Simulation summary

Task: estimate the HSE06 hybrid DFT result for Rb2B12H12 (Fm-3).
Answer: ion-clamped dielectric constant 2.47, refractive index (RI) 1.57, birefringence 0.000, reflectivity below the band gap 0.049 and optical polarizability 25.0 Å³ per formula unit